DFT results

When (VO)2(SeO3)3 in P21/c is calculated with r²SCAN, the volume is 14 A^3/atom.